First-principles data

DFT-r2SCAN predicts that Ta2AgAl3 (space group No. 194) has a mean imaginary dielectric constant ε₂ due to interband transitions at wavelengths of 800 to 2500 nm of 36.
DFT-r2SCAN gives Zr4TaRu5 (space group No. 123) a mean imaginary dielectric constant ε₂ due to interband transitions at wavelengths of 800 to 2500 nm of 32.
DFT-r2SCAN predicts that Sr2PdSn2 (space group No. 12) has a mean imaginary dielectric constant ε₂ due to interband transitions at wavelengths of 800 to 2500 nm of 17.
DFT-r2SCAN gives Pd14ZnAl (space group P4/mmm) a mean imaginary dielectric constant ε₂ due to interband transitions at wavelengths of 800 to 2500 nm of 52.
DFT-r2SCAN predicts that Mg2ZrPt3 (space group No. 164) has a mean imaginary dielectric constant ε₂ due to interband transitions at wavelengths of 800 to 2500 nm of 34.
DFT-r2SCAN gives Sr2Ca6Ni (space group No. 225) a mean imaginary dielectric constant ε₂ due to interband transitions at wavelengths of 800 to 2500 nm of 26.
DFT-r2SCAN gives BaMgZnAl2 (space group No. 44) a mean imaginary dielectric constant ε₂ due to interband transitions at wavelengths of 800 to 2500 nm of 22.
DFT-r2SCAN predicts that YScCu2Sn2 (space group No. 156) has a mean imaginary dielectric constant ε₂ due to interband transitions at wavelengths of 800 to 2500 nm of 14.
DFT-r2SCAN gives Sc4Ni3 (space group C2/m) a mean imaginary dielectric constant ε₂ due to interband transitions at wavelengths of 800 to 2500 nm of 33.
DFT-r2SCAN predicts that Sc3As2 (space group No. 62) has a mean imaginary dielectric constant ε₂ due to interband transitions at wavelengths of 800 to 2500 nm of 23.
DFT-r2SCAN predicts that Zr2Rh3In (space group No. 164) has a mean imaginary dielectric constant ε₂ due to interband transitions at wavelengths of 800 to 2500 nm of 25.
DFT-r2SCAN gives La2Ir2Ag (space group No. 71) a mean imaginary dielectric constant ε₂ due to interband transitions at wavelengths of 800 to 2500 nm of 28.